According to r²SCAN, an O atom (bonded to 2 Ga and 1 Zn; 3.05 Å from the defect) at an O vacancy (charge 0; the missing O was bonded to 2 Ga and 3 Zn; nearest metals Zn at 1.7 Å, Ga at 1.7 Å, Ga at 2.3 Å, Zn at 2.4 Å and Zn at 2.5 Å) in a-InGaZnO4 at a low density of 5.53 g/cm³ (remark: not checked against measurements; a learned potential made the glass; with the core hole its sign may differ) has an initial-state ΔBE(O 1s) vs. the O mean in the defect-free film of 0.03 eV and a change in the atom's initial-state O 1s binding energy on introducing the defect of 0.24 eV.